| crystal | space group | system | theory | result |
|---|---|---|---|---|
| PtRh2 | P-3m1 | on the lattice of PtPd2 | PBEsol+DMFT | maximum long-time d-shell magnetic moment in the paramagnetic phase 0.202 μ_B; largest instantaneous d-shell magnetic moment 1.329 μ_B; quasiparticle mass renormalization 1.213 |
| Cu3Ni | Pm-3m | fixed Cu3Al cell | PBEsol+DMFT | maximum long-time d-shell magnetic moment in the paramagnetic phase 0.244 μ_B; largest instantaneous d-shell magnetic moment 0.977 μ_B; quasiparticle mass renormalization 1.437 |
| InTi2Mo | P4/mmm | - | PBEsol+DMFT | maximum long-time d-shell magnetic moment in the paramagnetic phase 0.116 μ_B; largest instantaneous d-shell magnetic moment 1.714 μ_B; quasiparticle mass renormalization 1.141 |
| Ni2AuCd | P4/mmm | [100] axis strained uniaxially by -1% | PBEsol+DMFT | maximum long-time d-shell magnetic moment in the paramagnetic phase 0.234 μ_B; largest instantaneous d-shell magnetic moment 0.964 μ_B; quasiparticle mass renormalization 1.966 |
| HfTi2InC | P4/mmm | - | PBEsol+DMFT | maximum long-time d-shell magnetic moment in the paramagnetic phase 0.242 μ_B; largest instantaneous d-shell magnetic moment 1.611 μ_B; quasiparticle mass renormalization 1.249 |
| Ti4InO2S | P-6m2 | - | PBEsol+DMFT | maximum long-time d-shell magnetic moment in the paramagnetic phase 0.234 μ_B; largest instantaneous d-shell magnetic moment 1.618 μ_B; quasiparticle mass renormalization 1.314 |
| Sc2HfCo3 | P4/mmm | - | PBEsol+DMFT | maximum long-time d-shell magnetic moment in the paramagnetic phase 0.349 μ_B; largest instantaneous d-shell magnetic moment 1.454 μ_B; quasiparticle mass renormalization 1.632 |
| half-Heusler ScPdBi | - | - | PBEsol+DMFT | maximum long-time d-shell magnetic moment in the paramagnetic phase 0.007 μ_B; largest instantaneous d-shell magnetic moment 0.708 μ_B |
| Ca2LaNi | P4mm | - | PBEsol+DMFT | maximum long-time d-shell magnetic moment in the paramagnetic phase 0.059 μ_B; largest instantaneous d-shell magnetic moment 0.977 μ_B; quasiparticle mass renormalization 1.078 |
| TaRh2B4 | Immm | [001] axis strained uniaxially by -1.5% | PBEsol+DMFT | maximum long-time d-shell magnetic moment in the paramagnetic phase 0.048 μ_B; largest instantaneous d-shell magnetic moment 1.256 μ_B; quasiparticle mass renormalization 1.051 |
| TiHfCN | Pmm2 | - | PBEsol+DMFT | maximum long-time d-shell magnetic moment in the paramagnetic phase 0.134 μ_B; largest instantaneous d-shell magnetic moment 1.502 μ_B |
| ZrTaNb2N4 | P3m1 | - | PBEsol+DMFT | maximum long-time d-shell magnetic moment in the paramagnetic phase 0.031 μ_B; largest instantaneous d-shell magnetic moment 1.569 μ_B; quasiparticle mass renormalization 1.029 |